DFT results

Q: What does DFT (PBEsol) give for a F substitutional on H in δ-TiH2 (1 in 16)?
A: The substitution energy is -1.90 eV.

Q: What does PBE+D3 give for the (110) facet of stishovite (SiO2) (No. 136) (11.9 Å film) (remark: doubtful: it includes the strain energy of another functional's geometry)?
A: The E_surf is 1.62 J/m^2.
In the lab, SiO2 (phase not stated) shows a mean surface energy of 0.287 J/m² (surface free energy in vacuo).